Simulation summary

Calculations on Sn4S5Se2Te [Cm] (+2.25% biaxial strain in the (001) plane, other dimensions held) with DFT (r2SCAN) yield an energy relative to the unstrained cell of 7.940 meV/atom and a mean in-plane stress, positive in tension of 2.138 GPa. Calculations on Zn₂NCl [P3m1, #156] (+1% equibiaxial strain in (0001)) with PET-MAD-S 1.6+D3(BJ) (machine-learned potential) yield an energy relative to the unstrained cell of 2.167 meV/atom and a mean in-plane stress, positive in tension of 2.106 GPa. Calculations on fluorite-type CoSi₂ ((001) plane strained biaxially by +1.6%, remaining dimensions unchanged) with PET-MAD-S 1.6 (machine-learned potential) yield an energy relative to the unstrained cell of 6.463 meV/atom and a mean in-plane stress, positive in tension of 5.131 GPa. With DFT (PBE), we obtain for ordered In₀.₅Al₀.₂₅Ga₀.₂₅N [P3m1, #156] (+1.6% [11-20] uniaxial strain) (remark: doubtful: it includes the strain energy of another functional's geometry) an energy relative to the unstrained cell of -0.576 meV/atom. Calculations on Ta2O5 [Pmm2] (-1.6% uniaxial strain along [010]) with PET-OMat-S+D3(BJ) (machine-learned potential) yield an energy relative to the unstrained cell of 2.343 meV/atom and a uniaxial stress, positive in tension of -3.790 GPa. Calculations on SnSi₅Ge₆ [P-4m2, #115] (shear strain of +1.12% between the [110] and [001] directions) with GFN1-xTB (tight binding) yield an energy relative to the unstrained cell of 0.383 meV/atom and a shear stress of 0.457 GPa. Calculations on CoCu [P-6m2, #187] (+1% [11-20] uniaxial strain) with MEAM (force field) yield an energy relative to the unstrained cell of 0.664 meV/atom and a uniaxial stress, positive in tension of 1.817 GPa. With PET-OMat-S (machine-learned potential), we obtain for a 2D form of WNbS₃Se (ΔL/L_0 = +1.5% along the in-plane direction orthogonal to a shortest lattice vector, other dimensions clamped) an energy relative to the unstrained cell of 2.221 meV/atom and a uniaxial stress, positive in tension of 1.501 N/m. Calculations on 2H delafossite CuInO₂ ((0001) plane strained biaxially by -3.6%, remaining dimensions unchanged) with DFT-LDA yield an energy relative to the unstrained cell of 32.30 meV/atom and a mean in-plane stress, positive in tension of -11.74 GPa. With DFT (PBE), we obtain for AuTe2Cl [Cmcm] (+1% uniaxial strain along [100]) an energy relative to the unstrained cell of 0.701 meV/atom and a uniaxial stress, positive in tension of 0.785 GPa. Calculations on a sheet of GeSb2Se2Te2 (+2.25% uniaxial strain along a shortest lattice vector) with PET-MAD-S 1.6 (machine-learned potential) yield an energy relative to the unstrained cell of 2.150 meV/atom and a uniaxial stress, positive in tension of 1.420 N/m. Calculations on Ga₂AlAs₃ [I-4m2, #119] ((001) plane strained biaxially by +3%, remaining dimensions unchanged) with GFN1-xTB (tight binding) yield an energy relative to the unstrained cell of 15.08 meV/atom and a mean in-plane stress, positive in tension of 3.277 GPa. Calculations on NaTlSb₂Se₄ [C2/m, #12] (+1% [001] uniaxial strain) with DFT (PBEsol) yield an energy relative to the unstrained cell of 0.366 meV/atom and a uniaxial stress, positive in tension of 0.470 GPa. Calculations on Cs₂AgSbI₆ [P4/mmm, #123] (-0.75% [110] uniaxial strain) with DFT (PBE) yield an energy relative to the unstrained cell of 0.149 meV/atom and a uniaxial stress, positive in tension of -0.139 GPa. Calculations on WSiC₂ [P3m1, #156] (+0.5% equibiaxial strain in (0001)) with PET-OMat-S (machine-learned potential) yield an energy relative to the unstrained cell of 0.694 meV/atom and a mean in-plane stress, positive in tension of 1.899 GPa. With PET-OMat-S (machine-learned potential), we obtain for Na₂CaNI [P4/mmm, #123] (-3% [100] uniaxial strain) an energy relative to the unstrained cell of 3.230 meV/atom and a uniaxial stress, positive in tension of -1.506 GPa. Calculations on orthorhombic FeB₄ (-3% equibiaxial strain in (010)) with PET-OMAD-S (machine-learned potential) yield an energy relative to the unstrained cell of 21.18 meV/atom and a mean in-plane stress, positive in tension of -17.22 GPa. With SevenNet-0 (machine-learned potential), we obtain for ordered SnZr₀.₅Ti₀.₅O₃ [Amm2, #38] (+0.75% equibiaxial strain in (001)) an energy relative to the unstrained cell of 0.985 meV/atom and a mean in-plane stress, positive in tension of 1.461 GPa. With rev-vdW-DF2, we obtain for CuSnO₂ [P4mm, #99] (+1.5% equibiaxial strain in (001)) an energy relative to the unstrained cell of 4.463 meV/atom and a mean in-plane stress, positive in tension of 2.960 GPa. Calculations on Hf3ZrO8 [Pmm2] (-0.8% biaxial strain in the (001) plane) with PET-OMat-S (machine-learned potential) yield an energy relative to the unstrained cell of 2.544 meV/atom and a mean in-plane stress, positive in tension of -4.561 GPa. With DFT (PBE), we obtain for HfMoO₅ [C2/m, #12] (-2.4% [100] uniaxial strain, lateral dimensions fixed) an energy relative to the unstrained cell of 6.300 meV/atom and a uniaxial stress, positive in tension of -5.688 GPa. Calculations on MgSiN₂ [P3m1, #156] (+1.5% equibiaxial strain in (0001)) with SevenNet-l3i5 (machine-learned potential) yield an energy relative to the unstrained cell of 5.998 meV/atom and a mean in-plane stress, positive in tension of 5.559 GPa. Calculations on CaNiSi2O6 [C2/c] (+1% uniaxial strain along [001]) with rigid-ion Morse (force field) yield an energy relative to the unstrained cell of 0.620 meV/atom and a uniaxial stress, positive in tension of 1.775 GPa. Calculations on ordered Hf₀.₄Zr₀.₂Ti₀.₄N [R3m, #160] (-1.5% equibiaxial strain in (0001)) with PET-OMat-S (machine-learned potential) yield an energy relative to the unstrained cell of 6.983 meV/atom and a mean in-plane stress, positive in tension of -6.938 GPa.